DFT results

Pt4Cu3Al in I4/mmm, (114) slab by RPBE → adsorption energy of H by RPBE -0.41 eV, adsorption energy of S by RPBE -1.13 eV, adsorption energy of H less that of S by RPBE 0.73 eV
Hg2CdTe2Se in Imm2 by r2SCAN+rVV10 → mean surface energy of the equilibrium shape 0.30 J/m², share of the equilibrium shape on its main form of face 54 %, flatness of the equilibrium shape 1.22, elongation of the equilibrium shape 1.08, sphericity of the equilibrium shape 0.92, formation energy of a 5 nm particle -0.236 eV per atom
MoSi2-type HfPd2 by r²SCAN → shear modulus 43 GPa, Young's modulus 120 GPa
ordered Ge0.5Si0.5S2 in P2_1/c by r²SCAN → density 2.43 g/cm³, energy above competing phases 8 meV/atom, cohesive energy 3.97 eV/atom
Mg2Ga in P-62c by r²SCAN → magnetic moment 0.00 μB/atom
Cu2CrS4 in P-42m, neutral S vacancy defect by r2SCAN+rVV10 → change of the net moment by a vacancy 0.00 μB
UH3CPO5 in P-1 by r2SCAN+rVV10 → elongation of the equilibrium shape 1.23, flatness of the equilibrium shape 6.06, share of the equilibrium shape on its main form of face 74 %, formation energy of a 5 nm particle -1.881 eV per atom
NiGa3(NO2)4(NO3)16 in P1 by r2SCAN+rVV10 → shear modulus 9 GPa, Young's modulus 22 GPa
Zn3MoN4 in Pmn2_1 by HSE06 → complexity factor of the electrons in HSE06 2.5, electron mass in HSE06, in the lightest direction 1.49 mₑ, electron mass in HSE06, in the heaviest direction 2.58 mₑ, least vertical distance from the electrons' band to the next, near its edge, in HSE06 0.01 eV, assured complexity factor of the electrons in HSE06 1.6, assured density-of-states mass of the electrons in HSE06 2.55 mₑ
A15 Zr3Au in Pm-3n, (111) slab by r²SCAN → surface energy 1.86 J/m2
Hg8Zn3CoSe12 in P1 by r2SCAN+rVV10 → shear modulus 17 GPa, Young's modulus 47 GPa
Pd3Te8 in R-3 by r2SCAN+rVV10 → magnetic moment 0.00 μB/atom
NiAl7W12O48 in P1 by PBE0 → computed least direct gap 2.87 eV, density 5.03 g/cm³, energy above competing phases 24 meV/atom
Zn3Mo2O9 in P2_1/m by DD-RSH-CAM with spin-orbit coupling → computed band gap 6.53 eV
HfGeSe3 in Pnma by r2SCAN+rVV10 → volume 26.0 Å³/atom
Ta2V3Si in P6_3/mmc, (11-22) slab by r²SCAN → surface energy 2.69 J/m2